Calculated properties

crystal  space group  system  functional  remark  result
Er₂BiTe  #166  on the lattice of Y2BiTe  r2SCAN meta-GGA  -  density of electronic states g(E) within roughly 0.2 eV on either side of the Fermi level 3.051 states/eV per atom; Fermi velocity averaged over the Fermi surface 0.659 10⁵ m/s; spin polarisation of the electronic states near the Fermi level -93.49 %; max. atomic spin moment m_s 2.632 Bohr magnetons
TlSb₂O₄Br  #123  -  DFT-LDA  -  calculated minimum direct band gap 1.712 eV
MnNi3Ga2  P-3m1  -0.75% biaxial strain in the (0001) plane  DFT (PBEsol)  without LO-TO splitting  highest phonon wavenumber at q = 0 (without LO–TO splitting) 261 cm-1
NaMg₄PAs₂  #123  -  r2SCAN meta-GGA  doubtful  directionally averaged hole effective mass (harmonic mean) 0.527 m0
BaZnAsI  #166  -  PET-OMat-S+D3(BJ) (machine-learned potential)  -  compression modulus 24 GPa
HfZrSi  #194  -  PET-OMat-S (machine-learned potential)  without LO-TO splitting  highest phonon wavenumber at q = 0 (without LO–TO splitting) 285 cm-1
GeSiCSn  #156  -  HISS  -  volume 18 Å³ per atom
Hg₃ZnSe₄  #121  -  DFT-LDA  -  formation energy per atom -0.3 eV per atom
LiSrBi  #194  -  SOGGA11  -  directionally averaged hole effective mass (harmonic mean) 0.203 m0; G_VRH 24.27 GPa; VRH Young's modulus 57.04 GPa; second-order elastic constant C11 72.13 GPa; second-order elastic constant C12 13.68 GPa
MgPbSn₄Se₆  #10  +1.2% shear strain between [001] and [010]  DFT (PBEsol)  -  lowest zone-centre optic mode frequency (negative when imaginary) 31.49 cm-1
NbS  #187  +1% biaxial strain in the (10-10) plane  HSE06 hybrid DFT  -  calculated energy band gap 0.0 eV
Cd₂Hg₂Se₂STe  #6  -  Stillinger-Weber (force field)  -  v_t (polycrystal) 1.855 km/s; Debye temperature from elastic constants 202.1 K
K₃ClBr₂  #164  at 2 GPa  DD-RSH-CAM  -  calculated energy band gap 8.2 eV
MgSn₂P₂  #36  -  DFT (PBEsol)  -  density 4.510 g cm⁻³; average distance from each atom to its closest neighbor 2.594 Å; unit-cell parameter a 4.011 Å; cell parameter along the b axis 13.88 Å; c-axis length 8.563 Å; average first-shell bond length around the P site 2.939 Å
SnGeSi₂O₈  #10  -  N12  -  calculated energy band gap 2.9 eV
Mg₄RhCu  #97  +4.5% shear strain between [110] and [001]  HSE06 hybrid DFT  -  density of electronic states g(E) within roughly 0.2 eV on either side of the Fermi level 0.185 states/eV per atom; energy relative to the unstrained structure 4.133 meV atom⁻¹; σ_shear 1.649 GPa